Simulation summary

[r2SCAN+rVV10] α-quartz SiO2(0001) with 9.7 F per nm², etch step (*O)2SiF2 + FNO(g) → (*O)SiF3 + *ONO (FNO breaking the Si-O back bond), 1.44 nm² cell: length of the new Si-F bond in the product = 1.56 Å, length of the new O-N bond in the product = 1.65 Å